AgVZr2N (No. 123)
functional: r2SCAN
nitrogen 2p occupation number per atom: 4.1
EF-referenced center of mass of the occupied N 2p partial DOS: -5.21 eV

ordered BiSb0.5As0.5 (No. 166)
functional: r²SCAN+rVV10
antimony 5p occupation number per atom: 3.4
EF-referenced center of mass of the occupied Sb 5p partial DOS: -2.48 eV
arsenic 4s occupation number per atom: 1.8
EF-referenced center of mass of the occupied As 4s partial DOS: -10.47 eV
arsenic 4p occupation number per atom: 3.6
EF-referenced center of mass of the occupied As 4p partial DOS: -2.68 eV